| Crystal | Case | Functional | Remark | Molecular adsorption energy (negative if bound) [eV] |
|---|---|---|---|---|
| clean TiN(100) | MoCl5 adsorbed on a full inhibitor layer of diethyl sulfide (bound by Et2S → C2H5S* + C2H5*; 2.2 per nm²), less one molecule per cell,, A = 1.78 nm² per cell | optB88-vdW//r2SCAN+rVV10 | not checked against measurements; its electronic state is in doubt | -4.91 |